First-principles data

* Ni3Ti(PO4)4 [Pm]: r2SCAN+U fractional change in magnetic moment per fractional change in volume 0.93, bulk modulus 64.9 GPa
* RaSn2O2(OH)2 [P21/m]: r2SCAN+rVV10 shifted to the HSE06 gap long-wavelength index of refraction 2.06, high-frequency dielectric constant 4.26, optical constant n at 589 nm 2.18, birefringence in the long-wavelength limit 0.165, Δn(589 nm) 0.257, V_d 11
* ordered Y3GeTe1.5S0.5 [C2/m]: r2SCAN+rVV10 average Bader volume of Y 16.5 Å^3, average Bader volume of Ge 34.9 Å^3, average Bader volume of Te 39.9 Å^3, average Bader volume of S 29.5 Å^3
* Pd5Te [C2/m]: DFT-r2SCAN (remark: metallic, and in good metals electrons carry most of the heat) bulk/shear modulus ratio 4.07, longitudinal acoustic velocity 4.16 km s⁻¹, S-wave velocity V_S 1.79 km s⁻¹, average sound velocity 2.02 km s⁻¹, T_Debye 238 K, minimum lattice thermal conductivity 0.67 W m-1 K-1